Within PBEsol+SOC, Li1 Ni3 in Pm-3m is found to have a mean density of states in a window of roughly ±0.4 eV centred on EF of 1.362 states/eV per atom, a maximum site-projected spin moment of 0.487 μB and a magnitude of the largest atomic orbital magnetic moment of 0.048 μB.

Within DFT (r2SCAN), Hf5 O6 Zr1 in P-6 (shear strain of +4.5% between the [1-100] and [0001] directions) is found to have a mean density of states in a window of roughly ±0.4 eV centred on EF of 0.043 states/eV per atom, an E(ε) − E(0) of 11.44 meV per atom and a τ of 6.491 GPa.

Within r2SCAN+SOC, N6 Nb1 V2 Zr3 in P3m1 is found to have a mean density of states in a window of roughly ±0.4 eV centred on EF of 0.576 states/eV per atom.

rock-salt ZrN in Fm-3m was studied in WC, where its mean density of states in a window of roughly ±0.4 eV centred on EF equals 0.333 states/eV per atom.

Within hybrid DFT (HSE06), YB in P21/m is found to have a mean density of states in a window of roughly ±0.4 eV centred on EF of 0.505 states/eV per atom.

Ir2 Rh1 Ta3 Zr6 in Cmmm (+1.5% isotropic strain within the (100) plane) was studied in optB88-vdW, where its mean density of states in a window of roughly ±0.4 eV centred on EF equals 0.900 states/eV per atom.

Within r2SCAN+rVV10, Al1 B8 Ta3 in P6/mmm is found to have a mean density of states in a window of roughly ±0.4 eV centred on EF of 0.224 states/eV per atom.

Within BEEF-vdW, Ag1 Ba4 Ge4 Zn3 in I-42m is found to have a mean density of states in a window of roughly ±0.4 eV centred on EF of 0.369 states/eV per atom.

Cl2 K3 N4 Na1 in Cm was studied in DFT (r2SCAN), where its mean density of states in a window of roughly ±0.4 eV centred on EF equals 0.468 states/eV per atom, its highest Γ-point phonon frequency of the simulation cell equals 1929 cm^-1 and its formation energy referenced to the C2/m phases of K2N2Cl and Na2N2Cl equals 13.80 meV per atom.

Within DFT (r2SCAN), Cd1 Co1 Cu4 O6 in Pmm2 (remark: not the ground state; doubtful) is found to have a mean density of states in a window of roughly ±0.4 eV centred on EF of 0.287 states/eV per atom, a spin polarisation of the electronic states near the Fermi level of -2.74 % and a maximum site-projected spin moment of 2.594 μB.

Within DFT (PBEsol), YRh in P21/m is found to have a mean density of states in a window of roughly ±0.4 eV centred on EF of 0.464 states/eV per atom and a highest Γ-point phonon frequency of the simulation cell of 182.3 cm^-1.

Br2 Ca2 Cl1 O2 in Cm was studied in r2SCAN+rVV10, where its mean density of states in a window of roughly ±0.4 eV centred on EF equals 0.362 states/eV per atom.

Ge1 Pb1 Si1 in P-1 was studied in DFT (r2SCAN), where its mean density of states in a window of roughly ±0.4 eV centred on EF equals 0.108 states/eV per atom and its highest Γ-point phonon frequency of the simulation cell equals 412.2 cm^-1.

Within optB88-vdW, Nb1 Si1 Ta2 in Ama2 is found to have a mean density of states in a window of roughly ±0.4 eV centred on EF of 1.007 states/eV per atom.

Within r2SCAN+D3(BJ)-ATM, In1 Pd1 Zn1 Zr1 in Imm2 is found to have a mean density of states in a window of roughly ±0.4 eV centred on EF of 0.349 states/eV per atom.

Within optB86b-vdW, 1T-TaSe2 in P-3m1 is found to have a mean density of states in a window of roughly ±0.4 eV centred on EF of 0.502 states/eV per atom.

Within WC, Co1 Ni1 Te4 in P21/c is found to have a mean density of states in a window of roughly ±0.4 eV centred on EF of 0.658 states/eV per atom.

orthorhombic PtGe was studied in hybrid DFT (HSE06), where its mean density of states in a window of roughly ±0.4 eV centred on EF equals 0.219 states/eV per atom and its highest Γ-point phonon frequency of the simulation cell equals 258.3 cm^-1.

As3 In7 N3 Sb1 in Imm2 (-1.6% [001] uniaxial strain) was studied in DFT (r2SCAN), where its mean density of states in a window of roughly ±0.4 eV centred on EF equals 0.118 states/eV per atom, its E(ε) − E(0) equals 0.814 meV per atom and its uniaxial stress (tension positive) equals -0.651 GPa.

CaCuO2 in Cmmm was studied in r2SCAN+rVV10, where its mean density of states in a window of roughly ±0.4 eV centred on EF equals 0.176 states/eV per atom.

Co1 Cu10 Pt1 in C2/m was studied in DFT (r2SCAN), where its mean density of states in a window of roughly ±0.4 eV centred on EF equals 0.338 states/eV per atom, its spin polarisation of the electronic states near the Fermi level equals -12.71 % and its maximum site-projected spin moment equals 1.905 μB.

Within hybrid DFT (HSE06), Ca4 Li1 N6 P3 in Im-3m is found to have a mean density of states in a window of roughly ±0.4 eV centred on EF of 0.226 states/eV per atom, an isotropic shear modulus μ (Hill approximation) of 37.33 GPa, a Young's modulus (Voigt–Reuss–Hill average) of 93.85 GPa, a C11 of 114.8 GPa, a C12 of 39.26 GPa and a C44 of 37.05 GPa.

Within hybrid DFT (HSE06), Mg3 Pt4 Sb4 Y1 in P-43m (remark: doubtful) is found to have a mean density of states in a window of roughly ±0.4 eV centred on EF of 0.323 states/eV per atom.

Within DFT-LDA, Co2 Pb3 Sn1 in Fmm2 is found to have a mean density of states in a window of roughly ±0.4 eV centred on EF of 0.755 states/eV per atom, an isotropic shear modulus μ (Hill approximation) of 44.81 GPa, a Young's modulus (Voigt–Reuss–Hill average) of 117.2 GPa, a highest Γ-point phonon frequency of the simulation cell of 182.9 cm^-1, a Poisson's ratio from the Hill-averaged bulk and shear moduli of 0.307 and a speed of sound (longitudinal, polycrystalline) of 3.569 km s⁻¹.

Ga4Al2N5Sb in P3m1 was studied in hybrid DFT (HSE06), where its mean density of states in a window of roughly ±0.4 eV centred on EF equals 0.076 states/eV per atom.

Ag1 Hf1 Sc1 in P21/m was studied in HSEsol, where its mean density of states in a window of roughly ±0.4 eV centred on EF equals 0.612 states/eV per atom.

Within DFT (PBEsol), MnPt3O6 in Cmmm (remark: not the ground state) is found to have a mean density of states in a window of roughly ±0.4 eV centred on EF of 0.250 states/eV per atom, a spin polarisation of the electronic states near the Fermi level of 2.45 % and a maximum site-projected spin moment of 4.192 μB.

Within DFT (r2SCAN), Fr1 H2 Pt1 in Cmcm is found to have a mean density of states in a window of roughly ±0.4 eV centred on EF of 0.127 states/eV per atom and a highest Γ-point phonon frequency of the simulation cell of 1672 cm^-1.

Within DFT (PBEsol), Al1 B2 P3 in P3m1 (P = 5 GPa) is found to have a mean density of states in a window of roughly ±0.4 eV centred on EF of 0.148 states/eV per atom.

MnPd in P4/mmm was studied in mBEEF, where its mean density of states in a window of roughly ±0.4 eV centred on EF equals 0.410 states/eV per atom and its maximum site-projected spin moment equals 4.237 μB. As measured, MnPd (CuAuI type, P4/mmm) has an ordered moment of 4.4 μB (for Mn, 298 K, neutron diffraction).

TiTeSe2S2 in P-1 (+1.2% biaxial strain in the (100) plane) was studied in DFT-LDA, where its mean density of states in a window of roughly ±0.4 eV centred on EF equals 0.323 states/eV per atom, its E(ε) − E(0) equals 1.818 meV per atom and its average in-plane stress (σxx + σyy)/2 (tensile > 0) equals 1.088 GPa.

Hf1 Mg1 Ni1 Pd1 in Cmm2 was studied in hybrid DFT (HSE06), where its mean density of states in a window of roughly ±0.4 eV centred on EF equals 0.450 states/eV per atom and its formation energy referenced to the P4/mmm phases of MgHfPd2 and MgHfNi2 equals 11.66 meV per atom.